Calculated properties

gas-phase reaction TaCl4(SH) → TaCl4 + SH by CCSD(T)//PBE0-D3(BJ) (remark: not checked against measurements) → BDE at 298 K 276.2 kJ/mol
gas-phase reaction HfCl4(OH2) → HfCl4 + H2O by r²SCAN-D4//PBE0-D3(BJ) (remark: not checked against measurements) → BDE at 298 K 60.9 kJ/mol
gas-phase reaction Mo(CO)5(SMe2) → Mo(CO)4(SMe2) + CO by CCSD(T)//PBE0-D3(BJ) → BDE at 298 K 147.2 kJ/mol
gas-phase reaction Ti(NiPr2)4 → Ti(NiPr2)3 + NiPr2 by ωB97M(2)//PBE0-D3(BJ) (remark: not checked against measurements) → BDE at 298 K 257.2 kJ/mol